Computed values

compound	case	functional	remark	lower bound on log₁₀(r_TiN(100)/r_Si3N4) at 150 °C	lower bound on log₁₀(r_TiN(100)/r_Si3N4) at 250 °C	lower bound on log₁₀(r_TiN(100)/r_Si3N4) at 350 °C	upper estimate of the log10 relative uptake rate, TiN (100) versus Si3N4, at 150 °C	upper estimate of the log10 relative uptake rate, TiN (100) versus Si3N4, at 250 °C	upper estimate of the log10 relative uptake rate, TiN (100) versus Si3N4, at 350 °C
pristine TiN(100) compared to amorphous Si3N4 bearing NH2 (4.3 nm⁻²) and NH (4.3 nm⁻²)	initial uptake of tricarbonyl(trimethylenemethane)ruthenium after the inhibitor thiophene (100 Pa; a full layer wherever it stays), under 10 Pa of precursor	transition-state theory on optB88-vdW//r2SCAN+rVV10 (no better than guessing on published processes)	r2SCAN+rVV10 missed its lab check on sticking probabilities; first steps on ideal surfaces, not a film's selectivity; one patch of a glass that a learned potential made; the limits are for a further step that takes 1 s or no time; the slab has a lower form; this approach missed its lab check on selectivity	5.0	1.6	-0.8	11.7	11.2	9.0